{"formula": "an isolated pair of neutral C and Y atoms", "case": "lowest electronic state found, head-on collision, by centre-of-mass energy", "xc": "scalar-relativistic LDA", "remark": "not checked against measurements", "closest-approach distance at 1000 eV [Å]": 0.3945, "closest-approach distance at 3000 eV [Å]": 0.2482}
{"formula": "reaction AlH3(N(CH3)3)* → AlH3* + N(CH3)3* on Al/Ni-terminated NiAl(110) precovered with 8.5 CO per nm²", "case": "0.94 nm² of surface per periodic cell", "xc": "rev-vdW-DF2", "remark": "this method missed its lab check on clean surfaces' barriers; only an estimate, as no saddle converged; the clean surface's value is doubtful", "ΔETS relative to the clean surface (gas-phase reference for both) [eV]": 1.57}
{"formula": "Si32C16O48H32 supercell representing OSG (SiCOH) with one CH2 bridge per three oxygen bridges", "case": "reaction Si-C + NH3 → Si-NH2 + H-C of one molecule with one Si-C bond, at a typical Si–C linkage of 1.87 Å, target Si bonded to 2 O and 2 C, leaving C to 2 H and 2 Si, with Si–C–X angles of 108°, 108° and 120°", "xc": "PBE0-D3(BJ) on r2SCAN+rVV10 geometries", "remark": "the same calculation in r2SCAN+rVV10 missed its lab check on reaction energies; the glass is a bond-switching model", "ΔE_rxn (vs. free molecule + empty glass, negative = favourable) [eV]": 0.46}
{"formula": "amorphous Ta2O5 with 4.7 OH per 100 Å² of surface", "case": "reaction O-H* + MoO2Cl2 → O-MoOCl2(OH)* at a full inhibitor layer of trimethoxy(propyl)silane (bound by Si(nPr)(OMe)3 + H* → SiC5H13O2* + CH4O; 1.6 per nm²), surface cell area 1.27 nm², p = 10 Pa", "xc": "transition-state theory on rev-vdW-DF2//r2SCAN+rVV10", "remark": "not checked against measurements; one patch of a glass that a learned potential made; the product can fall back, so it assumes a further step that takes 1 s; the slab has a lower form; with estimated vibrations", "log₁₀ of the net reaction rate per surface site (s⁻¹) at 250 °C, side reactions ignored": -6.5, "log₁₀ of the net reaction rate per surface site (s⁻¹) at 400 °C, side reactions ignored": -8.1, "log₁₀ of the net reaction rate per surface site (s⁻¹) at 550 °C, side reactions ignored": -9.1}